First-principles data

We ran vdW-DF-cx on NaAu3ZrSe2S2 (No. 35) and found that its calculated minimum vertical band gap is 0.497 eV.

When Co7Ge (No. 225) is calculated with PBEsol+DMFT, the largest screened d-shell local moment in the paramagnetic phase is 0.844 μ_B, the largest instantaneous d-shell magnetic moment is 1.658 μ_B and the QP mass enhancement is 2.134.

We ran MACE-MPA-0 (machine-learned potential) on V2FeNi5 (No. 65) and found that its G_VRH is 111.1 GPa, its E_Hill is 282.4 GPa, its polycrystalline Poisson's ratio ν (Hill average) is 0.271, its longitudinal sound speed in the polycrystalline material is 6.539 km s⁻¹, its transverse wave speed cT in a polycrystalline solid is 3.665 km s⁻¹ and its Debye temperature from elastic constants is 540.8 K.

We ran r²SCAN+D3(BJ) on Ru2CuAl6 (C2/c) (-1.5% uniaxial strain along [010], other dimensions held) and found that its density of electronic states g(E) within roughly 0.4 eV on either side of the Fermi level is 0.436 states/eV per atom, its ΔE vs. the undeformed cell is 1.789 meV atom⁻¹ and its uniaxial tensile stress (negative in compression) is -2.183 GPa.

We ran DFT (r2SCAN) on Ca3BeGe6 (No. 6) and found that its average volume per atom is 22.6 A^3/atom.

When KCoBr3 (No. 194) (ferromagnetic order) is calculated with r²SCAN+rVV10, the magnetic moment per atom is 0.60 μB/atom.

When La4AlSiNO8 (No. 14) is calculated with MACE-MPA-0 (machine-learned potential), the G_VRH is 51.93 GPa, the E_Hill is 135.7 GPa, the polycrystalline Poisson's ratio ν (Hill average) is 0.306, the longitudinal sound speed in the polycrystalline material is 5.937 km s⁻¹, the transverse wave speed cT in a polycrystalline solid is 3.138 km s⁻¹ and the Debye temperature from elastic constants is 416.2 K.

When Co6CdHg2Si3 (Cmmm) is calculated with PET-OMat-S (machine-learned potential), the ΔHf is -0.14 eV atom⁻¹.

When CdAg3 (No. 221) is calculated with hybrid DFT (HSE06), the density of electronic states g(E) within roughly 0.2 eV on either side of the Fermi level is 0.219 states/eV per atom and the avg. Fermi velocity vF is 16.23 10⁵ m/s.

We ran hybrid DFT (HSE06) on Mg2BiSbN4 (No. 31) and found that its average volume per atom is 14.9 A^3/atom.

When Mo3VS8 (No. 25) is calculated with HSE12s, the density of electronic states g(E) within roughly 0.4 eV on either side of the Fermi level is 0.186 states/eV per atom.

When theta-Al2Cu (I4/mcm) (-1.5% uniaxial strain along [100]) is calculated with DFT (r2SCAN), the calculated bandgap is 0.00 eV. Experiment gives unstrained Al2Cu (Al2Cu type, I4/mcm) a band gap of 0 eV (a metal, no gap).